Crystal	Case	Functional	Remark	Result
aqueous reaction in which HO2⁻, keeping its O-O bond, cleaves the Ta-N bond of TaO(OH)2-NHTaO(OH)2, modelling the oxidized surface of a nitride of Ta	3 added explicit waters, c(etchant) = 1 mol/L, via initial addition of the new group to the metal	ωB97M-V/C-PCM//B3LYP-D4	this method missed its lab check; the metal has fewer neighbors than in many solids, so may react far more easily than its film; the metal may hold too few waters; ωB97M-V's barriers on metals are below measured ones; forms with a further bridge, which can be much lower, were left out	ΔG‡ at 25 °C (maximum rise in G from the reactants or any prior minimum) 61.3 kJ/mol; log10(k_Eyring/s⁻¹) per bond at 25 °C with 1 mol/L etchant 2.0
the aqueous cleavage of the Si-C bond of SiF3-CH2OH (a cluster model of a low-k film, as made or after a plasma) by HF	3 further explicit waters, etchant at 1 mol/L, associative path	PBE0-D3(BJ)/SMD//B3LYP-D4	this method missed its lab check	ΔG‡ at 25 °C (maximum rise in G from the reactants or any prior minimum) 120.6 kJ/mol; log10(k_Eyring/s⁻¹) per bond at 25 °C with 1 mol/L etchant -8.3
aqueous Si-O bond scission in Si(CH3)2(OH)-OSi(OH)3 (low-k OSG cluster model) by 2 HF	microsolvated by 3 additional H2O, c(preassociated etchant) = 1 mol/L, competing associative path, not the lowest path found	ωB97M-V/SMD//B3LYP-D4	this method missed its lab check	ΔG‡ at 25 °C (maximum rise in G from the reactants or any prior minimum) 71.9 kJ/mol
Si–O bond-breaking reaction with two HF in aqueous etching of SiO2, modeled by the Si(OSiH3)2(OH)-OH cluster	3 additional explicit water molecules, 1 M preassociated etchant, associative pathway	r²SCAN-D4/SMD//B3LYP-D4	this method missed its lab check	ΔG‡ at 25 °C (maximum rise in G from the reactants or any prior minimum) 54.9 kJ/mol; log₁₀(k_TST/s⁻¹) per bond (25 °C, [preassociated etchant] = 1 M) 3.2
H3O⁺-mediated Mo–O bond hydrolysis in MoO2(OH)–OMoO2OH (MoO3 cluster model) in aqueous solution	6 additional explicit water molecules, 1 M etchant, hydrolysis	ωB97M-V/SMD//B3LYP-D4	this method missed its lab check; the metal has fewer neighbors than in many solids, so may react far more easily than its film; the metal may hold too few waters; ωB97M-V's barriers on metals are below measured ones; forms with a further bridge, which can be much lower, were left out	ΔG‡ at 25 °C (maximum rise in G from the reactants or any prior minimum) 38.2 kJ/mol; log10(k_Eyring/s⁻¹) per bond at 25 °C with 1 mol/L etchant 6.1
aqueous cleavage of the Si-O bond of Si-OH at a bridgehead of the cage Si(OSiH2O)3SiH (a cluster model of SiO2) by OH⁻	3 added explicit waters, c(etchant) = 1 mol/L, along the associative path	LC-ωPBE-D3(BJ)/SMD//B3LYP-D4	this method missed its lab check	ΔG‡ at 25 °C (maximum rise in G from the reactants or any prior minimum) 69.7 kJ/mol; log10(k_Eyring/s⁻¹) per bond at 25 °C with 1 mol/L etchant 0.6
Hf–O bond cleavage in Hf(OH)F2-OHf(OH)3 (a cluster model of HfO2) by H3PO4 in aqueous solution	3 further explicit waters, etchant at 1 mol/L, a second alternative to the lowest path found, a path on which the metal first binds the new group	ωB97M-V/SMD//B3LYP-D4	this method missed its lab check; rough, as a constrained structure stands in for a saddle; the metal has fewer neighbors than in many solids, so may react far more easily than its film; the metal may hold too few waters; ωB97M-V's barriers on metals are below measured ones; forms with a further bridge, which can be much lower, were left out	ΔG‡ at 25 °C (maximum rise in G from the reactants or any prior minimum) 56.5 kJ/mol
wet-etch step in which aqueous H2PO4⁻ breaks the Si-N bond of the SiCN cluster model Si(CH3)(NH2)2-NHSiH3	3 added explicit waters, c(etchant) = 1 mol/L, along the associative path	LC-ωPBE-D3(BJ)/SMD//B3LYP-D4	this method missed its lab check; probably overstates the barrier, as another protonated group would leave first; ωB97M-V's Si-N barriers are far below those from measured etch rates	effective activation Gibbs energy at 25 °C (maximum rise above the lowest preceding minimum, reactants and off-path minima included) 42.9 kJ/mol; log10(k_Eyring/s⁻¹) per bond at 25 °C with 1 mol/L etchant 5.3
H3O⁺-mediated In–P bond hydrolysis in In(OH)2(H2O)–PH2 (InP cluster model) in aqueous solution	no additional explicit waters, 1 M etchant, hydrolysis path	ωB97M-V/C-PCM//B3LYP-D4	this method missed its lab check; the metal has fewer neighbors than in many solids, so may react far more easily than its film; the metal may hold too few waters; with so few waters the barrier may be far off; ωB97M-V's barriers on metals are below measured ones	ΔG‡ at 25 °C (maximum rise in G from the reactants or any prior minimum) 121.2 kJ/mol; log10(k_Eyring/s⁻¹) per bond at 25 °C with 1 mol/L etchant -8.4
cleavage of the Ti–O bond of the titanium silicate cluster model Ti(OSiH3)2(OH)-OSiH3 by HF2⁻ in water	3 added explicit waters, c(etchant) = 1 mol/L, via initial addition of the new group to the metal	r²SCAN-D4/SMD//B3LYP-D4	this method missed its lab check; rough, as its top isn't a saddle; the metal has fewer neighbors than in many solids, so may react far more easily than its film; the metal may hold too few waters; ωB97M-V's barriers on metals are below measured ones; forms with a further bridge, which can be much lower, were left out	ΔG‡ at 25 °C (maximum rise in G from the reactants or any prior minimum) 43.3 kJ/mol; log10(k_Eyring/s⁻¹) per bond at 25 °C with 1 mol/L etchant 5.2
aqueous cleavage of the Si-C bond of SiF3-CH2SiH3 (a cluster model of SiC or SiCO) by F⁻ with NH4⁺	microsolvated by 3 additional H2O, c(preassociated etchant) = 1 mol/L, competing associative path, not the lowest path found	LC-ωPBE-D3(BJ)/SMD//B3LYP-D4	this method missed its lab check; rough, as a constrained structure stands in for a saddle	ΔG‡ at 25 °C (maximum rise in G from the reactants or any prior minimum) 130.6 kJ/mol
Cd-Se bond-breaking step in wet etching of CdSe (modeled by the Cd(OH)(H2O)2-SeH cluster) by liquid water	+3 explicit H2O, pure H2O, hydrolysis	ωB97M-V/SMD//B3LYP-D4	this method missed its lab check; the metal has fewer neighbors than in many solids, so may react far more easily than its film; the metal may hold too few waters; ωB97M-V's barriers on metals are below measured ones	ΔG‡ at 25 °C (maximum rise in G from the reactants or any prior minimum) 55.1 kJ/mol; common logarithm of the transition-state theory (TST) rate per bond per second in pure water at 25 °C 3.1
cleavage of Si(OH)3-SiH2BH3⁻ at its Si-Si bond by OH⁻ in water, as a cluster model for boron-doped silicon	3 extra explicit H2O, [etchant] = 1 M, associative alternative to the lowest pathway found	DLPNO-CCSD(T)/CBS//B3LYP-D4 plus ωB97M-V/SMD solvation	this method missed its lab check; continuum solvation is poor at so high a charge	ΔG‡ at 25 °C (maximum rise in G from the reactants or any prior minimum) 88.5 kJ/mol
the aqueous cleavage of the In-P bond of In(OH)2(H2O)-PH2 (a cluster model of InP) by OH⁻	1 further explicit water, etchant at 1 mol/L, an alternative to the lowest path found, hydrolysis	ωB97M-V/SMD//B3LYP-D4	this method missed its lab check; the vibrations don't confirm a saddle; the metal has fewer neighbors than in many solids, so may react far more easily than its film; the metal may hold too few waters; with so few waters the barrier may be far off; ωB97M-V's barriers on metals are below measured ones	ΔG‡ at 25 °C (maximum rise in G from the reactants or any prior minimum) 121.6 kJ/mol
wet-etch step in which aqueous HF2⁻ breaks the Si-Ge bond of the SiGe cluster model Si(OH)F2-GeH3	3 added explicit waters, c(etchant) = 1 mol/L, along the associative path	r²SCAN-D4/SMD//B3LYP-D4	this method missed its lab check; ωB97M-V's barriers for Ge and SiGe are far above those from measured etch rates	ΔG‡ at 25 °C (maximum rise in G from the reactants or any prior minimum) 37.3 kJ/mol; log10(k_Eyring/s⁻¹) per bond at 25 °C with 1 mol/L etchant 6.3
NH3-mediated hydrolytic Ge–Ge scission of Ge(OH)3-GeH3, a cluster model for germanium, in water	3 added explicit waters, c(etchant) = 1 mol/L, along the associative path	PBE0-D3(BJ)/SMD//B3LYP-D4	this method missed its lab check; ωB97M-V's barriers for Ge and SiGe are far above those from measured etch rates	ΔG‡ at 25 °C (maximum rise in G from the reactants or any prior minimum) 102.8 kJ/mol; log10(k_Eyring/s⁻¹) per bond at 25 °C with 1 mol/L etchant -5.2